First-principles data

Task: estimate the PBEsol+DMFT result for the neutral Ca(Mn) defect in BaCaMn2O5 (P4/mmm) (periodic cell with 36 atoms) (remark: not the ground state).
Answer: long-time d-shell moment in the paramagnet (maximum over sites) 3.764 μ_B and largest equal-time local magnetic moment of any d shell 3.869 μ_B

Task: estimate the PBEsol+DMFT result for the neutral v(Si) defect (site 2 of 2) in Fe2AlSi (Pm-3m) (periodic cell with 32 atoms).
Answer: long-time d-shell moment in the paramagnet (maximum over sites) 0.664 μ_B and largest equal-time local magnetic moment of any d shell 1.757 μ_B

Q: What does PBEsol+DMFT give for the Co(Cu) defect in Sr2Cu2HfSe5 (C2/m) (25% Co substitution)?
A: The long-time d-shell moment in the paramagnet (maximum over sites) is 1.898 μ_B and the largest equal-time local magnetic moment of any d shell is 1.991 μ_B.

Q: What does PBEsol+DMFT give for PtPd2In (P4/mmm)?
A: The long-time d-shell moment in the paramagnet (maximum over sites) is 0.037 μ_B and the largest equal-time local magnetic moment of any d shell is 0.712 μ_B.

Task: estimate the PBEsol+DMFT result for LaRuNiGa2 (P4/nmm).
Answer: long-time d-shell moment in the paramagnet (maximum over sites) 0.074 μ_B and largest equal-time local magnetic moment of any d shell 1.476 μ_B

Task: estimate the PBEsol+DMFT result for V substituting for Mn in MnTe2 (P-3m1) (1 in 9).
Answer: long-time d-shell moment in the paramagnet (maximum over sites) 3.316 μ_B and largest equal-time local magnetic moment of any d shell 3.514 μ_B

Q: What does PBEsol+DMFT give for Fe2PtPdNi2 (101) (P4/mmm) (film thickness 5.1 Å)?
A: The long-time d-shell moment in the paramagnet (maximum over sites) is 2.869 μ_B and the largest equal-time local magnetic moment of any d shell is 2.972 μ_B.

Q: What does PBEsol+DMFT give for a neutral Ga-on-Cu antisite in Cu2MnGaSe4 (I-42m) (32-atom cell)?
A: The long-time d-shell moment in the paramagnet (maximum over sites) is 4.407 μ_B and the largest equal-time local magnetic moment of any d shell is 4.461 μ_B.

Task: estimate the PBEsol+DMFT result for the Al(Co) defect in TiCoNi2 (P4/mmm) (1-in-8 replacement).
Answer: long-time d-shell moment in the paramagnet (maximum over sites) 0.248 μ_B and largest equal-time local magnetic moment of any d shell 1.618 μ_B

Q: What does PBEsol+DMFT give for the neutral Se(V) defect in MoVSe4 (Pmma) (periodic cell with 24 atoms)?
A: The long-time d-shell moment in the paramagnet (maximum over sites) is 0.560 μ_B and the largest equal-time local magnetic moment of any d shell is 1.892 μ_B.

Q: What does PBEsol+DMFT give for BaLaNiO4 (Cmcm)?
A: The long-time d-shell moment in the paramagnet (maximum over sites) is 0.558 μ_B, the largest equal-time local magnetic moment of any d shell is 1.360 μ_B and the effective mass enhancement is 2.456.

Q: What does PBEsol+DMFT give for ordered Nb3Te0.5Se0.5 (Pm-3)?
A: The long-time d-shell moment in the paramagnet (maximum over sites) is 0.084 μ_B, the largest equal-time local magnetic moment of any d shell is 1.730 μ_B and the effective mass enhancement is 1.094.

Q: What does PBEsol+DMFT give for the neutral O(i) defect in iron vanadate-IV (periodic cell with 24 atoms) (remark: not the ground state)?
A: The long-time d-shell moment in the paramagnet (maximum over sites) is 4.612 μ_B and the largest equal-time local magnetic moment of any d shell is 4.653 μ_B.

Task: estimate the PBEsol+DMFT result for the neutral v(Ti) defect in TiCuAl6 (Cmmm) (periodic cell with 32 atoms).
Answer: long-time d-shell moment in the paramagnet (maximum over sites) 0.203 μ_B and largest equal-time local magnetic moment of any d shell 1.683 μ_B

Q: What does PBEsol+DMFT give for the neutral v(Mn) defect in dicalcium manganate (Ca2MnO4) (Cmce) (periodic cell with 28 atoms) (remark: not the ground state)?
A: The long-time d-shell moment in the paramagnet (maximum over sites) is 2.875 μ_B and the largest equal-time local magnetic moment of any d shell is 3.110 μ_B.

Q: What does PBEsol+DMFT give for TaV2N (C2/m)?
A: The long-time d-shell moment in the paramagnet (maximum over sites) is 0.177 μ_B, the largest equal-time local magnetic moment of any d shell is 1.806 μ_B and the effective mass enhancement is 1.250.

Task: estimate the PBEsol+DMFT result for a (110) film of FeCoAl2 (about 8 Å thick, with Pt for the outermost Co).
Answer: long-time d-shell moment in the paramagnet (maximum over sites) 1.201 μ_B, largest equal-time local magnetic moment of any d shell 1.946 μ_B and effective mass enhancement 2.152

Task: estimate the PBEsol+DMFT result for the neutral v(Ir) defect in Fe7Ir (I4/mmm) (periodic cell with 32 atoms).
Answer: long-time d-shell moment in the paramagnet (maximum over sites) 2.275 μ_B and largest equal-time local magnetic moment of any d shell 2.633 μ_B

Q: What does PBEsol+DMFT give for SrCuCl4 (I4/mcm)?
A: The long-time d-shell moment in the paramagnet (maximum over sites) is 0.805 μ_B and the largest equal-time local magnetic moment of any d shell is 0.904 μ_B.

Task: estimate the PBEsol+DMFT result for the neutral P(Cr) defect in CrPd5P (P4/mmm) (periodic cell with 28 atoms).
Answer: long-time d-shell moment in the paramagnet (maximum over sites) 4.416 μ_B and largest equal-time local magnetic moment of any d shell 4.492 μ_B

Task: estimate the PBEsol+DMFT result for a neutral Ge vacancy (site 2 of 4) in Y3Mn2Ge7 (P2/m) (24-atom cell).
Answer: long-time d-shell moment in the paramagnet (maximum over sites) 2.571 μ_B and largest equal-time local magnetic moment of any d shell 2.955 μ_B

Q: What does PBEsol+DMFT give for PdNi5Se8 (I-4m2)?
A: The long-time d-shell moment in the paramagnet (maximum over sites) is 0.113 μ_B and the largest equal-time local magnetic moment of any d shell is 1.090 μ_B.

Q: What does PBEsol+DMFT give for FeZn2 (001) (I41/amd) (film thickness 16.3 Å)?
A: The long-time d-shell moment in the paramagnet (maximum over sites) is 1.824 μ_B and the largest equal-time local magnetic moment of any d shell is 2.178 μ_B.

Task: estimate the PBEsol+DMFT result for the In(Mn) defect in Ca2MnO3 (P-3m1) (1-in-4 replacement).
Answer: long-time d-shell moment in the paramagnet (maximum over sites) 4.877 μ_B and largest equal-time local magnetic moment of any d shell 4.889 μ_B